r²SCAN gives an O atom (bonded to 2 In and 1 Ga; 3.09 Å from the defect) at an O vacancy holding one H (charge -1; as H on metal; the missing O was bonded to 2 In and 2 Zn; nearest metals Zn at 1.8 Å, In at 2.1 Å, Zn at 2.1 Å, In at 2.4 Å and Ga at 3.3 Å) in amorphous InGaZnO4 cooled from the melt at 270 K/ps (remark: not checked against measurements; a learned potential made the glass; it may ionize in a larger cell; metals trap two of the electrons, and in HSE06 such forms are almost never as stable as charge +1; without the cell's charged background, about 0.2 eV higher per unit of positive charge; with the core hole its sign may differ) an initial-state O 1s binding-energy shift (relative to its element's mean in the defect-free film) of -0.71 eV and an initial-state O 1s binding-energy shift (relative to the same atom without the defect) of 0.09 eV.
PBE0-D3(BJ) gives the gas-phase reaction GeMe3(NHiPr) → GeHMe3 + HN=CMe2 a magnitude of the transition state's imaginary frequency of 758 cm-1, a C-H distance in the transition state (breaking bond) of 1.389 Å, a Ge-N distance in the transition state (breaking bond) of 2.309 Å and a Ge-H distance in the transition state (forming bond) of 1.743 Å.
PBEsol gives rutile-phase TiO2 containing 2 Sb in place of Ti and 2 N in place of O per 8 formula units (lowest arrangement found, stress-free, space group Cm, the ideal rutile cell's axes a ≤ b, single domain at 0 K and fixed strain) (remark: the same calculation in r2SCAN+rVV10 missed its lab check; functionals disagree on whether it's polar; the cell is polar, so this may be a frozen ferroelectric's response; undoped rutile TiO2 comes out much too soft) a lowest principal static permittivity of 62.7, a middle principal static permittivity of 155 and a highest principal static permittivity of 249.
r2SCAN + Boltzmann transport with electron-phonon scattering gives PdSn [Pnma, orthorhombic] (axes b < a < c) (remark: this method missed its lab check on Hall coefficients for a constant mean free path) an ordinary weak-field Hall coefficient at 295 K (negative if electron-like) (field along a) of -0.622 ×10⁻¹⁰ m³/C, an ordinary weak-field Hall coefficient at 295 K (negative if electron-like) (field along b) of -4.03 ×10⁻¹⁰ m³/C, an ordinary weak-field Hall coefficient at 295 K (negative if electron-like) (field along c) of -0.404 ×10⁻¹⁰ m³/C, an ordinary weak-field Hall coefficient at 295 K (negative if electron-like) (averaged over directions) of -1.68 ×10⁻¹⁰ m³/C and a phonon-limited Hall mobility at 295 K (from the means over directions) of 14 cm²/(V s).